formula; symmetry; system; method; remark; result
amorphous In-Ga-Zn oxide (In:Ga:Zn = 5:1:3); -; "Zn atom (neighbours O at 1.90, 2.03, 2.06 and 2.20 Å; H at 1.73 Å; nearest metal Zn at 2.93 Å; 1.73 Å from the defect) at interstitial H (charge -1; as H on metal; nearest metals Zn at 1.7 Å, Zn at 1.9 Å, In at 2.3 Å, Ga at 2.4 Å and Zn at 3.1 Å)"; r²SCAN; "not checked against measurements; a learned potential made the glass; usually not the lowest form at this charge; without the cell's charged background, about 0.2 eV higher per unit of positive charge; with the core hole its sign may differ"; "initial-state Zn 1s core-level shift (CLS) from the mean Zn binding energy in the defect-free film 0.24 eV; initial-state chemical shift of the Zn 1s XPS binding energy from the same atom's defect-free value 0.04 eV"
beta-Ga₂O₃; C2/m, monoclinic; vanadium substituting for Ga, gallium site having 6 oxygen neighbours, mean distance 2.00 Å, excess of spin-up over spin-down worth 0 μB at charge +2 and 1 μB at charge +1, charge +2 relaxed to a metastable form; HISS; such values missed their lab check; full width at half maximum of the emission band at 0 K for electron capture at charge +2 0.58 eV
GaAlSb2; P-4m2; Be on Ga's site, an ordered alloy; r²SCAN+rVV10; -; Bader charge of the Be atom in charge state -1 1.48 e
Na interstitial in a-Ti₃₈B₂₅N₃₇; -; geometry-optimized from the largest cavities, site average; PBEsol on r²SCAN geometries; "the same calculation in r2SCAN missed its lab check; a learned potential made the glass; other atoms move most in some hops; single hops understate the barrier to diffusion"; "smallest single-jump activation barrier 1.97 eV; transition-state solution energy for the easiest hop, relative to bulk sodium 2.48 eV"
amorphous InGaZnO_x (In/Ga/Zn molar ratio 3/2/1); -; "In atom (bonded to 5 O; 3.67 Å from the defect) at an O vacancy holding one H (charge -1; as H on metal; the missing O was bonded to 4 In; nearest metals In at 1.9 Å, In at 2.1 Å, In at 2.4 Å, In at 2.9 Å and Ga at 3.5 Å)"; HSE06 on r²SCAN geometries; "such values missed their lab check, which had only other elements; a learned potential made the glass; it may ionize in a larger cell; metals trap two of the electrons, and in HSE06 such forms are almost never as stable as charge +1"; nuclear quadrupole interaction constant C_Q(¹¹⁵In) 277 MHz
regular O atom near the interface of nitrided SiO2 on the polar faces of 4H-SiC; -; 1.5 Å into the amorphous SiO2 from interface 2, the C face, (000-1), of 4H-SiC against nitrided SiO2, total charge +1, reaction: H in a bond of the channel → H on the interface's O; r²SCAN + harmonic transition-state theory; "one path at one site in one model; only H's modes are counted; no tunnelling; not checked against measurements"; "ratio of forward rate constants for H and D, kf(H)/kf(D), at 125 °C 3.2; ratio of forward rate constants for H and D, kf(H)/kf(D), at 400 °C 2.1; kH/kD for the reverse reaction at 125 °C 3.7; kH/kD for the reverse reaction at 400 °C 2.3"
aqueous SiF₃-Ge(SiH₃)₃ + HF₂⁻ reaction (Si–Ge cleavage, SiGe cluster model); -; with 3 extra explicit water molecules and 1 M etchant, via an associative route; LC-ωPBE-D3(BJ)/SMD//B3LYP-D4; "this method missed its lab check; the vibrations don't confirm a saddle"; first transition-state free energy referenced to the reactants at infinite separation (silicon–fluorine bond formation, 25 °C) 28.2 kJ mol⁻¹
amorphous Si2N2O with 1.7 NH2, 3.4 OH and 3.4 NH per nm²; -; etch step (*NH)2(*O)Si(OH) + HCl(g) → (*NH)2(*O)SiCl + H2O(g) (HCl replacing OH), at the Si that starts bonded to O at 1.62, O at 1.66, N at 1.70 and N at 1.73 Å, whose 1.62 Å bond breaks, 1.18 nm² cell; transition-state theory on r²SCAN+rVV10; "this method missed its lab check on barriers; a proton is already shared or passed in the adsorbed state; its edge-sharing tetrahedra may be unusually reactive; one patch of a glass that a learned potential made; one site of one small amorphous model; the surface is metastable, as it has a lower form"; "common logarithm of the rate coefficient in s⁻¹ for crossing the barrier from the adsorbed state at 25 °C -16.1; common logarithm of the rate coefficient in s⁻¹ for crossing the barrier from the adsorbed state at 250 °C -3.6; common logarithm of the rate coefficient in s⁻¹ for crossing the barrier from the adsorbed state at 600 °C 3.1"
the reaction (Cp)* → CHCHCHCHCH* on Si-terminated Mo5Si3(110); -; -; optB88-vdW//rev-vdW-DF2; the same calculation in rev-vdW-DF2 missed its lab check; ETS − EIS, with the adsorbed reactant as initial state 0.67 eV
zinc blende GaP; F4̄3m, cubic; Ar interstitial; HSE; "the carriers may be the host's own; a lower state may be missing; this method missed its lab check"; "trap level Et − Ev (2+/0) 0.67 eV; trap depth Ec − Et (2+/0) 1.59 eV"
oxidative addition Ni(CO)₃(g) + HBr(g) → NiHBr(CO)₃(g); -; -; PBE0-D3(BJ)//ωB97X-D3(BJ); the same calculation in ωB97M-V missed its lab check on transition metals' reaction enthalpies; enthalpy change of the reaction at 298 K 0.8 kJ mol⁻¹
amorphous InGaZnO_x (In/Ga/Zn molar ratio 1/3/6); -; "Zn atom (bonded to 4 O; 3.76 Å from the defect) at an O vacancy (charge 0; the missing O was bonded to 1 Ga and 3 Zn; nearest metals Zn at 1.5 Å, Ga at 2.2 Å, Zn at 2.4 Å, Zn at 2.6 Å and Ga at 3.1 Å)"; r²SCAN; "not checked against measurements; a learned potential made the glass; it may ionize in a larger cell; with the core hole its sign may differ"; "initial-state Zn 1s core-level shift (CLS) from the mean Zn binding energy in the defect-free film 0.34 eV; initial-state chemical shift of the Zn 1s XPS binding energy from the same atom's defect-free value 0.00 eV"
wurtzite GaN; P63mc; S on N's site next to a vacancy of Ga, in its lowest form at each charge; DD-r²SCAN; "the spin is unsure; not checked against measurements"; "lowest diagonal component of the elastic dipole tensor in its principal axes, for charge state +1 and a Fermi level at the valence band edge (positive if it swells the crystal) 7.1 eV; median eigenvalue of Pij for q = +1 and EF = Ev (positive = lattice expansion) 16.7 eV; P1 in the +1 charge state for EF = Ev (elastic dipole principal values ordered P1 ≥ P2 ≥ P3, positive for dilatation of the crystal) 16.7 eV"
Ti(CH₂) surface species on C54-TiSi₂(131) with Si and Ti in the outermost layer (axis lengths a < b < c); -; -; RPBE//rev-vdW-DF2; the same calculation in rev-vdW-DF2 missed its lab check; formation energy w.r.t. Ti(s) + CH₄(g) + H₂(g) 1.19 eV
F–Si(100)(2×1) with one Si–F bond per dimer atom; -; "N atom (in C8H24N4Zr; bonded to 2 C and Zr; one of 2 alike) of reacted Zr(NMe2)4 (split into C4H12F2N2Zr (with F2 from the slab, with no bond to the surface) and 2 × C2H6N (on Si)), coverage = 0.85/nm2"; HSE06 ΔSCF on r²SCAN+rVV10 geometries; "not checked against measurements; other products may be lower"; N 1s binding energy shift with respect to N bound to 2 C and one Zr in gas-phase TDMAZr 0.27 eV
intermediate complex in the gas-phase protolytic reaction between RhF₆ and CH₃SH forming Rh(CH₃S)F₅ and HF; -; quartet, whose only reacting bonds are the old Rh-F and the new H-F; ωB97X-D3(BJ); -; "H-F bond distance (bond that forms during the reaction) 1.01 Å; Mayer bond order (MBO) of the H–F bond created during the reaction 0.72"
amorphous In-Ga-O with In:Ga = 2:1; -; "Ga atom (neighbours O at 1.87, 1.88, 1.89 and 1.89 Å; nearest metal In at 2.90 Å; 2.15 Å from the defect) at an O vacancy (charge +2; the missing O was bonded to 1 In and 2 Ga; nearest metals Ga at 2.1 Å, Ga at 2.2 Å, In at 2.3 Å, Ga at 3.2 Å and In at 3.5 Å)"; r²SCAN; "not checked against measurements; a learned potential made the glass; without the cell's charged background, about 0.2 eV higher per unit of positive charge; with the core hole its sign may differ"; "initial-state Ga 1s core-level shift (CLS) from the mean Ga binding energy in the defect-free film 0.26 eV; initial-state chemical shift of the Ga 1s XPS binding energy from the same atom's defect-free value 0.63 eV"
loss of one H atom from adsorbed H₂O to the Ir(211) surface, leaving OH* and H*, at a fluorine precoverage of 14.6 atoms per nm²; -; supercell area of 1.09 nm²; harmonic transition-state theory on rev-vdW-DF2; "this method missed its lab check on clean surfaces' barriers; the layer rearranges into a lower form than its reference; the layer rearranges into a higher form than its reference, and a lower one may exist; the layer has a lower arrangement that the search missed; the barrier may be too high, as the path starts above the reactants' lowest state"; log10 of the backward rate constant in site⁻¹ s⁻¹ at 300 °C and unit coverages 6.8
MoS₂; -; recoiling S atom, 2H polytype, bonded to 3 Mo, 150-atom supercell at 0 K, r2SCAN+rVV10 lattice, recoil along [-1 0.24 0.76 0.03], 38° off a bond direction, passing 0.9 Å from the S atom 3.0 Å ahead; r²SCAN molecular dynamics; not checked against measurements; "displacement threshold Td for residual damage of any type 18.0 eV; threshold displacement energy for Frenkel pair formation (not necessarily involving the struck atom) 18.0 eV"
hydroxylated m-HfO₂(1̄11) surface, 2.3 terminal OH groups and 2.3 bridging OH groups per nm²; -; ordered monolayer of the aminosilane C8H21NSi (O-H* + R-SiMe2(NMe2) → O-SiMe2R* + HNMe2, R = butyl), 2.29 molecules per square nanometre, with 1 in the computational cell; rev-vdW-DF2; "this kind of calculation missed its lab check; such tilts were far too large"; chain tilt with respect to the substrate normal 64 degrees
hydroxylated monoclinic ZrO₂ (1̄11) facet with 4.5 μ-OH groups per nm²; -; "C atom (bonded to H, C and N; 1.6 Å above the adsorbate-free surface's top heavy atom) of intact adsorbed imidazole, coverage = 0.75/nm2"; r²SCAN ΔSCF on r²SCAN+rVV10 geometries; not checked against measurements; "core-level C 1s binding-energy shift (relative to C bonded to H, C and N in gaseous imidazole, 1.37 and 1.37 Å from its heavy neighbours) -0.24 eV; initial-state part of the C 1s shift (relative to C bonded to H, C and N in gaseous imidazole, 1.37 and 1.37 Å from its heavy neighbours) 1.00 eV; final-state (screening) part of the C 1s shift (relative to C bonded to H, C and N in gaseous imidazole, 1.37 and 1.37 Å from its heavy neighbours) -1.24 eV"
α-phase Al₂O₃(0001) surface after hydroxylation, with an areal density of bridging OH of 15.3 nm⁻²; -; reaction O-H* + Mn(EtCp)2 → O-Mn(EtCp)* + EtCpH (first ligand exchange), 1.37 nm² supercell; r²SCAN+rVV10; crowded by its periodic images; zero-point vibrational energy (ZPVE) correction to the barrier height, measured from the adsorbed state -0.16 eV
decomposition of Si₃H₈* to SiH₃SiH₂SiH₂* + H* on Co/Si-terminated CoSi(100) preloaded with 1.9 (EtCp)/nm²; -; supercell area of 1.56 nm²; optB88-vdW//rev-vdW-DF2; "the same calculation in rev-vdW-DF2 missed its lab check on clean surfaces' barriers; it may split as it lands; the barrier may be too low, as DFT didn't follow the whole path"; ETS − EIS, with the adsorbed reactant as initial state 0.48 eV
Ti6 cluster adsorbed on the bare (100) surface of distorted cubic TaN; -; lowest-energy geometry found, no chemical reaction with the support; r²SCAN+rVV10; "this method missed its lab check; the intact adatom is only metastable; a larger cell may hold a lower, longer shape; rests on an intact structure that is metastable against reacting with the surface; the slab's magnetism may be an artefact; a soft, vacancy-free slab, unlike the real crystal"; "island binding energy per atom with respect to well-separated adatoms (> 0 if bound) 1.04 eV; E_detach (one atom to an isolated adatom) 1.77 eV"
reaction RhCl(CO)2* → RhCl(CO)* + CO* on Si-terminated MnP-type RhSi(011) (axes b < a < c) precovered with 7.6 I per nm²; -; supercell area of 1.58 nm²; rev-vdW-DF2; "this method missed its lab check on clean surfaces' barriers; the layer rearranges into a higher form than its reference, and a lower one may exist"; "ETS − EIS, with the adsorbed reactant as initial state 1.08 eV; TS energy vs. gas-phase reactant -0.23 eV"
gas-phase ligand-exchange reaction TaH₃Br₂ + AlH₃ → TaH₄Br + AlH₂Br; -; -; collision-limit rate theory on r²SCAN-D4//ωB97X-D3(BJ); "not checked against measurements; no saddle was found, and the real rate may be far lower; the pair may be trapped as a complex"; "log10 of an upper limit on the rate constant (cm³ molecule⁻¹ s⁻¹) at 100 °C in the high-pressure limit -15.1; log10 of an upper limit on the rate constant (cm³ molecule⁻¹ s⁻¹) at 200 °C in the high-pressure limit -13.7; log10 of an upper limit on the rate constant (cm³ molecule⁻¹ s⁻¹) at 300 °C in the high-pressure limit -12.7; log10 of an upper limit on the rate constant (cm³ molecule⁻¹ s⁻¹) at 400 °C in the high-pressure limit -12.0"
TaC; Fm3̄m, cubic; Sn substituting for C, element-rich limits at μi = μi(pure element) or where a vacancy formation energy reaches zero, other compounds neglected; RPBE on r²SCAN geometries; not checked against measurements; "heat of solution of bulk tin at the Ta-rich limit 8.05 eV; heat of solution of bulk tin at the C-rich limit 8.47 eV"
Ru substituting for Cu at the (211) twin boundary in θ-CuAl2; -; one solute atom per 0.74 nm²; GGA-PBEsol; not checked against measurements; Rice-Wang change in cleavage work per impurity atom (negative when embrittling), impurity at its minimum-energy site on either cleaved surface 0.03 eV
La,H-codoped monoclinic ZrO₂ (P21/c) with La on 3.12% of cation sites and H on 1.56% of anion sites; -; zero external stress, random alloy modelled by one Zr₃₁LaO₆₃H SQS; r²SCAN+rVV10; not checked against measurements; average high-frequency dielectric constant ε∞ 4.90
3C-SiC; F4̄3m, cubic; Fe substituting for Si, spin magnetic moments of 2 and 1 μB in charge states +2 and +1, respectively; DD-r²SCAN; "the spin is unsure; such values missed their lab check"; "photon energy of vertical emission on electron capture at charge +2, if radiative 2.04 eV; vertical absorption energy for exciting an electron from the defect at charge +1 to the conduction band 2.40 eV; vertical transition energy for radiative hole capture, initial charge state +1 0.20 eV; optical ionization energy (vertical) for hole detrapping from charge +2 0.56 eV"
bixbyite In2O3; Ia-3; vanadium (V, which isn't a vacancy) on In's site, charge 0, spin 1, on the In site with 6 O at a mean 2.19 Å, about C2 symmetry, nucleus: In with 6 O at 2.12 to 2.25 Å, 3.35 Å from the atom with the most spin, mean of 2 alike; HSE; -; "quadrupolar coupling constant CQ of ¹¹⁵In -107 MHz; EFG asymmetry (Vxx − Vyy)/Vzz 0.85; spin density integrated over the atom's Voronoi cell 0.003 electrons; net s-electron spin within the atom's projector augmented-wave sphere 0.003 electrons; spin-up minus spin-down p occupation in the atom's PAW sphere 0.001 electrons"
clean NiAl(110) surface; -; ordered monolayer of the thiol C4H10S (R-SH → RS* + ½ H2, R = butyl), 4.33 molecules per square nanometre, with 1 in the computational cell; optB88-vdW on rev-vdW-DF2 geometries; "not checked against measurements; noisy by about 0.05 eV"; work function Φ of the uncoated substrate 4.91 eV